F/Pd(111) (single adatom) was studied in transition-state theory on PBEsol (remark: the same calculation in r2SCAN+rVV10 missed its lab check on barriers), where its site-to-site jump frequency per path along the easiest direction at 25 °C equals 6.2e+09 s⁻¹, its site-to-site jump frequency per path along the easiest direction at 100 °C equals 2.7e+10 s⁻¹, its site-to-site jump frequency per path along the easiest direction at 250 °C equals 1.4e+11 s⁻¹ and its site-to-site jump frequency per path along the easiest direction at 400 °C equals 3.5e+11 s⁻¹. Within scalar-relativistic Hartree-Fock, a pair of neutral H and Mn atoms in vacuum (collision: head-on, energy: CM frame, electronic state: lowest found) (remark: not checked against measurements) is found to have a r$_{min}$ at 1 eV of 1.243 Å, a r$_{min}$ at 3 eV of 1.128 Å, a r$_{min}$ at 10 eV of 0.886 Å, a r$_{min}$ at 30 eV of 0.644 Å, a r$_{min}$ at 100 eV of 0.4342 Å and a r$_{min}$ at 300 eV of 0.2835 Å. Within binary-encounter-Bethe (BEB) theory on Hartree-Fock orbitals with an ωB97M-V threshold, gaseous SiClBr2 (name: dibromochlorosilyl radical) (remark: not checked against measurements) is found to have a total ionisation cross section σ$_{ion}$ for 10 eV electrons of 0.155 Å², a total ionisation cross section σ$_{ion}$ for 12 eV electrons of 0.459 Å², a total ionisation cross section σ$_{ion}$ for 15 eV electrons of 2.22 Å², a total ionisation cross section σ$_{ion}$ for 20 eV electrons of 5.75 Å², a total ionisation cross section σ$_{ion}$ for 30 eV electrons of 10.1 Å² and a total ionisation cross section σ$_{ion}$ for 50 eV electrons of 13.1 Å². Within PBEsol, tetragonal Al$_{2}$Zn$_{2}$Ca in I4/mmm, #139 (remark: not checked against measurements) is found to have a ballistic conductance per unit area across the (001) plane of 0.591 ×10¹⁵ S/m², a ballistic conductance per unit area across the (100) plane of 0.648 ×10¹⁵ S/m², a ballistic conductance per unit area across the (110) plane of 0.654 ×10¹⁵ S/m², a ballistic conductance per unit area across the (101) plane of 0.674 ×10¹⁵ S/m², a ballistic conductance per unit area across the (111) plane of 0.662 ×10¹⁵ S/m² and a mean ballistic G/A, averaged over all planes of 0.657 ×10¹⁵ S/m². Within CCSD(T)//ωB97X-D3(BJ), the gas-phase dissociative electron attachment e⁻ + Os(OH) → Os + OH⁻ (remark: not checked against measurements; includes a large, rough spin-orbit shift) is found to have a 0 K thermochemical limit for the reaction of 1.74 eV. An ordered monolayer of the thiol C18H38S (R-SH → RS* + H*, R = octadecyl, H* on a surface anion) on bare monoclinic HfO2(-111) (4.58 molecules per nm², 2 per cell) was studied in optB88-vdW on rev-vdW-DF2 geometries (remark: this kind of calculation missed its lab check; such changes were mostly too negative; protons moved, so the layer isn't quite the equation's product), where its work function shift relative to the uncoated surface, from the vacuum potential step in the absence of band bending equals -0.66 eV. A Hf dopant on an Al site in monoclinic ordered Ga$_{0.125}$Al$_{0.875}$N in Cm, #8 (ordered alloy, 4-fold N-coordinated 4b site, mean host bond length 1.89 Å, pure-element chemical potentials) was studied in HSE06 (remark: a lower state may be missing; a hybrid suits this metal reservoir poorly; not checked against measurements), where its formation energy for E$_{F}$ in the middle of the band gap equals 0.55 eV, its lowest-formation-energy charge state at midgap equals 1 e, its charge-state +1 formation energy (E$_{F}$ at the VB maximum) equals -2.06 eV, its charge-state 0 formation energy (E$_{F}$ at the VB maximum) equals 2.69 eV and its charge-state -2 formation energy (E$_{F}$ at the VB maximum) equals 13.13 eV. Cl atom loss from gaseous SnClBr$_{2}$ to form SnBr$_{2}$ was studied in CCSD(T)//ωB97X-D3(BJ) (remark: not checked against measurements), where its bond dissociation energy at 0 K equals 1.87 eV. w-Ga$_{0.75}$Sc$_{0.25}$N:Y with Y at 4.17% of cation sites (zero external stress, random alloy modelled by one Ga$_{34}$Sc$_{12}$Y$_{2}$N$_{48}$ SQS) was studied in r²SCAN (remark: the same calculation in r2SCAN+rVV10 missed its lab check), where its ε$_{xx}$^∞ (x ⊥ c) equals 5.75 and its high-frequency dielectric constant parallel to the c axis equals 5.86. Within a mean-field microkinetic model on r²SCAN+rVV10//rev-vdW-DF2 (worse than guessing on published processes), the CoAl film grown by thermal ALD from successive CoH(PF₃)₄, AlCl₃ and H₂ exposures, in that order, on Al/Co-terminated CoAl(110) (doses: 10 Pa for 2 s then 100 Pa for 10 s then 100 Pa for 10 s, with 5 s purges) (remark: this model missed its lab check; growth from the precursor alone may be false; the slab's lower magnetic state isn't used; no growth of CoAl, with solid AlF3 favoured; that may be false, as this functional puts deposition too far uphill; not yet steady) is found to have a net Al deposition per ALD cycle at 100 °C of 0.00 atoms/nm² and a net Co deposition per ALD cycle at 100 °C of 0.00 atoms/nm². Within r²SCAN+rVV10//rev-vdW-DF2, Rh(211): BH$_{2}$OC(CH$_{3}$)(CHC(CH$_{3}$)(O))* -> BHOC(CH$_{3}$)(CHC(CH$_{3}$)(O))* + H* (remark: the same calculation in rev-vdW-DF2 missed its lab check; the slab's lower magnetic state isn't used) is found to have an E$_{TS}$ − E$_{IS}$, with the adsorbed reactant as initial state of 0.28 eV and a transition-state level on the energy profile, with the gas-phase reactant as zero of -2.94 eV. A Cl atom (bonded to B) of intact adsorbed BCl3 on pristine Al(111) (at a coverage of 0.91/nm²) was studied in r²SCAN+rVV10, where its Cl-B bond distance equals 1.80 Å and its vertical position with respect to the top non-H surface atom prior to adsorption equals 3.6 Å. gaseous MoOClBr⁻ (doublet, anion of: bromochlorooxomolybdenum) was studied in ωB97X-D3(BJ), where its net atomic charge of molybdenum in the Hirshfeld scheme equals 0.21 e, its net atomic charge of oxygen in the Hirshfeld scheme equals -0.42 e, its net atomic charge of chlorine in the Hirshfeld scheme equals -0.39 e, its net atomic charge of bromine in the Hirshfeld scheme equals -0.40 e, its net Hirshfeld spin population at the Mo site equals 0.92 and its net Hirshfeld spin population at the O site equals -0.03. Within r²SCAN+rVV10//rev-vdW-DF2, the reaction Al(N(CH3)2)(dmap)* → Al(N(CH3)2)* + dmap* on Al-terminated θ-CuAl2(001) (dmap: 1-dimethylamino-2-propoxide) (remark: the same calculation in rev-vdW-DF2 missed its lab check) is found to have an E$_{TS}$ − E$_{IS}$, with the adsorbed reactant as initial state of 1.72 eV. Within ωB97M(2)//PBE0-D3(BJ), gaseous CH2 is found to have an energy of the broken-symmetry singlet relative to the triplet of 41.3 kJ/mol. Within PBEsol + Landauer transport, the (312) twin interface in MnP-type NiSi (remark: the same calculation in r2SCAN missed its lab check on pure metals' clean boundaries; a lower structure may exist) is found to have a resistance-area product of 2.36 fΩ m², an average reflection probability R of 60.2 % and an areal Landauer conductance of 0.2554 ×10¹⁵ S/m².